{"compound": "Ti2MoAu", "space_group": "P4/mmm, No. 123", "method": "HSEsol", "softest optical mode frequency at q = 0 (negative if unstable) [1/cm]": 120.6}
{"compound": "Na2Li2CaP2", "space_group": "R-3m", "system": "-2.4% uniaxial strain along [1-100], other dimensions held", "method": "r2SCAN", "strain energy [meV per atom]": 3.527, "applied uniaxial stress (σ > 0 for tension) [GPa]": -2.492}
{"compound": "Na3ClF2", "space_group": "P-3m1, No. 164", "method": "SOGGA11", "bulk elastic modulus [GPa]": 27}
{"compound": "Hf3Al2B4", "space_group": "R32, No. 155", "system": "uniaxial strain ∥ [1-100]: +1.6%, transverse dimensions constant", "method": "HISS", "theoretical electronic band gap [eV]": 0.00}
{"compound": "Ba2LuPO6", "space_group": "Fm-3m, No. 225", "system": "(001)-plane biaxial strain: +0.8%", "method": "PBEsol", "atomic volume [A^3/atom]": 12.5}
{"compound": "InNiBi", "space_group": "F-43m", "method": "LAK", "DOS within ~0.4 eV of E_F [states/eV per atom]": 0.431}
{"compound": "BaAlInO4", "space_group": "P63", "method": "r2SCAN", "remark": "doubtful", "harmonic mean of the directional hole effective masses [m_0]": 2.772}
{"compound": "SiC", "space_group": "P4_2/mnm, No. 136", "experiment": "SiC (4H, P63mc): band gap = 3.26 eV (indirect)", "method": "B1WC", "theoretical electronic band gap [eV]": 2.98}
{"compound": "SrZrPt2", "space_group": "P4/mmm", "method": "PBEsol", "remark": "without LO-TO splitting", "maximum zone-center phonon frequency (no LO-TO splitting) [1/cm]": 193}
{"compound": "Bi3InSe6", "space_group": "R3m", "method": "rVV10", "softest optical mode frequency at q = 0 (negative if unstable) [1/cm]": 19.23}
{"compound": "Ta3V2CN4", "space_group": "P-6m2, No. 187", "method": "PET-OMat-S (machine-learned potential)", "heat of formation [eV per atom]": -1.01}
{"compound": "PtPd3Mn4", "space_group": "I4/mmm, No. 139", "method": "PBEsol+DMFT", "largest long-lived d-shell local moment in the paramagnetic state [μ_B]": 3.965, "largest instantaneous d-shell moment m_inst [μ_B]": 4.052}
{"compound": "ordered BaSe0.75Te0.25", "space_group": "I4/mmm, No. 139", "system": "+1% uniaxial strain parallel to [110]", "method": "r2SCAN+D3(BJ)", "remark": "without LO-TO splitting", "maximum zone-center phonon frequency (no LO-TO splitting) [1/cm]": 133}
{"compound": "CaNi3B", "space_group": "P4mm, No. 99", "method": "AM05", "DOS within ~0.2 eV of E_F [states/eV per atom]": 0.499}
{"compound": "Cs2RbAsF6", "space_group": "Fm-3m", "system": "+1.6% uniaxial strain along [110]", "method": "HSE06", "theoretical direct band gap [eV]": 5.829, "strain energy [meV per atom]": 0.388, "applied uniaxial stress (σ > 0 for tension) [GPa]": 0.359}
{"compound": "ordered Ge0.5Si0.5O2", "space_group": "Cmmm, No. 65", "system": "(001)-plane biaxial strain: -3%", "method": "HSE06", "theoretical electronic band gap [eV]": 5.77}
{"compound": "NiSe2", "space_group": "P-3m1, No. 164", "system": "(0001)-plane biaxial strain: -2.4%", "method": "rVV10", "softest optical mode frequency at q = 0 (negative if unstable) [1/cm]": 120.9}
{"compound": "Mg3VO4", "space_group": "P2/c", "system": "-1.2% biaxial strain in the (100) plane", "method": "r2SCAN+rVV10", "maximum local spin moment [μ_B]": 2.252, "strain energy [meV per atom]": 3.262, "average in-plane normal stress (+ tensile, − compressive) [GPa]": -4.726}
{"compound": "Ni3In2Se2", "space_group": "R-3m", "system": "at 16 GPa", "method": "SevenNet-0 (machine-learned potential)", "atomic volume [A^3/atom]": 15.0}
{"compound": "Cd2PbS2Te", "space_group": "Imm2, No. 44", "method": "TPSS", "remark": "doubtful: it relaxed to a cell whose proportions differ from the given one's by over 8%", "atomic volume [A^3/atom]": 30.1}
{"compound": "AgSO4", "space_group": "I-4", "method": "r2SCAN", "softest optical mode frequency at q = 0 (negative if unstable) [1/cm]": -26.93}
{"compound": "ordered Ga0.5In0.5Bi", "space_group": "R3m, No. 160", "method": "HSE06", "remark": "without LO-TO splitting", "maximum zone-center phonon frequency (no LO-TO splitting) [1/cm]": 177}
{"compound": "CuAgCdSnS2Te2", "space_group": "C2, No. 5", "method": "PET-OMat-S (machine-learned potential)", "bulk elastic modulus [GPa]": 45}
{"compound": "Cd2BeZnS2Se2", "space_group": "Pm, No. 6", "method": "MACE-MPA-0 (machine-learned potential)", "θ_D from elastic constants [K]": 259.5}